DFT results

We ran MACE-MPA-0 (machine-learned potential) on hexagonal HgP2 in P63/mmc (remark: doubtful: it relaxed to a cell whose proportions differ from the given one's by over 8%) and found that its enthalpy of formation is 0.03 eV/atom.
When GeSn2S6 in R-3 is calculated with HSE06+D3(BJ), the enthalpy of formation is -0.54 eV/atom.
When orthorhombic GaAl2P3 in Cmc21 is calculated with PET-MAD-S 1.6 (machine-learned potential), the enthalpy of formation is -0.66 eV/atom.
Experimentally, V3Ge (Pm-3n) has a formation enthalpy of -141.2 kJ/mol (cubic, 298 K). We ran GAM on A15 V3Ge in Pm-3n and found that its enthalpy of formation is -0.44 eV/atom.
We ran vdW-DF-cx on hexagonal SnCu in P6/mmm and found that its enthalpy of formation is 0.04 eV/atom.
We ran HSE06 hybrid DFT on tetragonal HfTaGa in P4/nmm (remark: doubtful: it includes the strain energy of another functional's geometry) and found that its enthalpy of formation is -0.40 eV/atom.
We ran DFT (PBEsol) on cubic TaNi2In in Fm-3m and found that its enthalpy of formation is -0.20 eV/atom.
When In3Ga2PAs4 in Imm2 is calculated with PET-OMat-S (machine-learned potential), the enthalpy of formation is -0.26 eV/atom.
When monoclinic ZrSiP2 in Pm is calculated with BEEF-vdW, the enthalpy of formation is -0.75 eV/atom.
When orthorhombic HfTi3N4 in Pmm2 is calculated with MACE-MPA-0 (machine-learned potential), the enthalpy of formation is -1.73 eV/atom.
When Al3B2As4Sb in R3m is calculated with DFT (PBEsol), the enthalpy of formation is 0.07 eV/atom.
When trigonal Rh3Zn2Sb in P-3m1 is calculated with HSE06 hybrid DFT, the enthalpy of formation is -0.66 eV/atom.
When orthorhombic LaAgZn2Al in Imm2 is calculated with SCAN (remark: doubtful: it includes the strain energy of another functional's geometry), the enthalpy of formation is -0.41 eV/atom.
When rhombohedral InB4As2P3 in R3m is calculated with DFT-LDA, the enthalpy of formation is -0.05 eV/atom.
We ran TPSS on trigonal HfRu4VN6 in P3m1 (remark: doubtful: it includes the strain energy of another functional's geometry) and found that its enthalpy of formation is -0.03 eV/atom.
When tetragonal Ca2LaY in P4mm is calculated with rMS-RPBEl, the enthalpy of formation is 0.05 eV/atom.
When Li2AcBSe3S in Cm is calculated with PBEsol+SOC (remark: doubtful: it includes the strain energy of another functional's geometry), the enthalpy of formation is -1.20 eV/atom.
When hexagonal Cu3Ag3Al2 in P-62m is calculated with DFT (PBEsol), the enthalpy of formation is -0.09 eV/atom.
We ran r2SCAN meta-GGA on tetragonal Ti2NiSi2 in P4/mbm and found that its enthalpy of formation is -0.77 eV/atom.
We ran HSE06 hybrid DFT on monoclinic BaGe2O5 in C2/c and found that its enthalpy of formation is -2.03 eV/atom.
When Ge3Si in R3m is calculated with OFR2 (remark: doubtful: it includes the strain energy of another functional's geometry), the enthalpy of formation is 0.01 eV/atom.
When trigonal Ti5HfN6 in P-3m1 is calculated with HSE06 hybrid DFT, the enthalpy of formation is -1.80 eV/atom.
We ran DFT (PBEsol) on Sr2Zn4AlInSi2 in C2 and found that its enthalpy of formation is -0.32 eV/atom.
We ran r²SCAN+rVV10 on tetragonal In2NiCu in P4/mmm and found that its enthalpy of formation is -0.03 eV/atom.